DFT results

According to PBEsol on HSE06 geometries, the B-Mn pair (B_Si–Mn_i) in silicon (charge 0, spin 2, about Cs symmetry, nucleus: Si with 4 Si at 2.35 to 2.47 Å and 1 Mn at 2.41 Å, 2.41 Å from the atom with the most spin) (remark: the isotropic part lacks core polarization) has an isotropic ²⁹Si hyperfine coupling a of 8.40 MHz and an axial ²⁹Si hyperfine coupling b (A∥ = a + 2b) of 1.64 MHz.